Simulation summary

* Na5C8S2 in Imm2, (001) surface: r²SCAN surface energy σ 0.18 J/m^2
* Sn2As(11-20) surface in P-3m1: r²SCAN+rVV10 surface energy σ 0.60 J/m^2
* CuBaSbH in P4/nmm: r²SCAN+rVV10 polarization-dependent reflectance difference (1064 nm) 60 points
* WCu3O6 in Pa-3, temperature: 300: Boltzmann equation in r²SCAN+U average frequency-normalised phonon broadening at 300 K at the r2SCAN+U level 6.0 %, wave-like tunneling fraction of the lattice thermal conductivity at 300 K from the Boltzmann transport equation with r2SCAN+U 32.77 %
* NbBiO4 in C2/c: HSE06 formation energy per atom -2.12 eV atom⁻¹
* PdAg2O3(110) surface in Cm: r²SCAN (remark: may be polar) surface energy σ 0.92 J/m^2
* TiZnCu2Te4 in P-42m, temperature: 300: derived from AMSET without the carriers' screening of phonons (r²SCAN's bands fitted to HSE06's, with spin-orbit coupling), and from the phonons' Boltzmann equation (r²SCAN) peak p-type ZT at 900 K with the lattice thermal conductivity scaled from 300 K 0.72
* AlBe2CuTe4 in I-42m, temperature: 300: r²SCAN+rVV10 phonon thermal conductivity along the c axis at 300 K from r2SCAN Boltzmann transport calculations 17.80 W/mK